According to r²SCAN, AlBaGeF (P4/nmm) has an imaginary part of the interband dielectric function at 3 eV of 14 and an imaginary part of the interband dielectric function at 5 eV of 6.7.

At the r²SCAN level, Ga9InY2 (P4/mmm) shows an imaginary part of the interband dielectric function at 3 eV of 11 and an imaginary part of the interband dielectric function at 5 eV of 4.2.

At the r²SCAN level, In2Pd3Sr (P6/mmm) shows an imaginary part of the interband dielectric function at 3 eV of 6.4 and an imaginary part of the interband dielectric function at 5 eV of 4.5.

According to r²SCAN, GaPtRhBa2 (P4/nmm) has an imaginary part of the interband dielectric function at 3 eV of 8.7 and an imaginary part of the interband dielectric function at 5 eV of 4.6.

According to r²SCAN, PtRhY2 (P4/mmm) has an imaginary part of the interband dielectric function at 0.5 eV of 47, an imaginary part of the interband dielectric function at 0.75 eV of 26, an imaginary part of the interband dielectric function at 1 eV of 19, an imaginary part of the interband dielectric function at 1.25 eV of 16, an imaginary part of the interband dielectric function at 1.5 eV of 15 and an imaginary part of the interband dielectric function at 2 eV of 9.6.

According to r²SCAN, CoGa4Al (I4/mcm) has an imaginary part of the interband dielectric function at 3 eV of 31 and an imaginary part of the interband dielectric function at 5 eV of 8.4.

According to r²SCAN, AuRuLa2 (P4/mmm) has an imaginary part of the interband dielectric function at 3 eV of 15 and an imaginary part of the interband dielectric function at 5 eV of 7.3.

According to r²SCAN, Mn3V2Si (Cmmm) has an imaginary part of the interband dielectric function at 0.5 eV of 25, an imaginary part of the interband dielectric function at 0.75 eV of 27, an imaginary part of the interband dielectric function at 1 eV of 26, an imaginary part of the interband dielectric function at 1.25 eV of 24, an imaginary part of the interband dielectric function at 1.5 eV of 22 and an imaginary part of the interband dielectric function at 2 eV of 21.

According to r²SCAN, BiSnAg6 (P-6m2) has an imaginary part of the interband dielectric function at 3 eV of 8.7 and an imaginary part of the interband dielectric function at 5 eV of 4.3.

At the r²SCAN level, Rh7La3Ge2 (R-3m) shows an imaginary part of the interband dielectric function at 3 eV of 15 and an imaginary part of the interband dielectric function at 5 eV of 7.8.

At the r²SCAN level, SnPd2Sb (Pmma) shows an imaginary part of the interband dielectric function at 3 eV of 8.3 and an imaginary part of the interband dielectric function at 5 eV of 6.5.

According to r²SCAN, Al4CoY2Ge2 (I4/mmm) has an imaginary part of the interband dielectric function at 0.5 eV of 17, an imaginary part of the interband dielectric function at 0.75 eV of 16, an imaginary part of the interband dielectric function at 1 eV of 21, an imaginary part of the interband dielectric function at 1.25 eV of 21, an imaginary part of the interband dielectric function at 1.5 eV of 21 and an imaginary part of the interband dielectric function at 2 eV of 19.

According to r²SCAN, Ta3C (Pmmn) has an imaginary part of the interband dielectric function at 0.5 eV of 37, an imaginary part of the interband dielectric function at 0.75 eV of 30, an imaginary part of the interband dielectric function at 1 eV of 35, an imaginary part of the interband dielectric function at 1.25 eV of 33, an imaginary part of the interband dielectric function at 1.5 eV of 27 and an imaginary part of the interband dielectric function at 2 eV of 23.

At the r²SCAN level, YMgAl4 (P-3m1) shows an imaginary part of the interband dielectric function at 3 eV of 19 and an imaginary part of the interband dielectric function at 5 eV of 4.1.

According to r²SCAN, Au2NiTa (P4mm) has an imaginary part of the interband dielectric function at 0.5 eV of 55, an imaginary part of the interband dielectric function at 0.75 eV of 56, an imaginary part of the interband dielectric function at 1 eV of 48, an imaginary part of the interband dielectric function at 1.25 eV of 36, an imaginary part of the interband dielectric function at 1.5 eV of 29 and an imaginary part of the interband dielectric function at 2 eV of 17.

According to r²SCAN, Pt4HfYSi2 (Amm2) has an imaginary part of the interband dielectric function at 0.5 eV of 25, an imaginary part of the interband dielectric function at 0.75 eV of 17, an imaginary part of the interband dielectric function at 1 eV of 13, an imaginary part of the interband dielectric function at 1.25 eV of 15, an imaginary part of the interband dielectric function at 1.5 eV of 15 and an imaginary part of the interband dielectric function at 2 eV of 19.